Computed values

Calculations on KLuSTe in R3m, rhombohedral with DFT (PBE) yield a wavenumber of the lowest-lying optical phonon at the Brillouin zone centre (negative if imaginary) of 84.93 cm^-1.

With PET-MAD-S 1.6+D3(BJ) (machine-learned potential), we obtain for cubic ruthenium(VIII) oxide a volume of 15 Å3/atom.

With PBE+D3(BJ), we obtain for WMo3S8 in Pmm2, orthorhombic ((010)-plane biaxial strain: -1%) (remark: doubtful) an effective mass of electrons of 0.66 m₀.

With DFT (PBEsol), we obtain for TaHfCN in R3m a ρ of 14.26 g/cm³, a mean NN distance of 2.219 angstrom, a lattice parameter a of 3.163 angstrom, a length of lattice vector c of 15.54 angstrom and a mean bond length between the Ta site and its 6 nearest neighbours of 2.222 angstrom.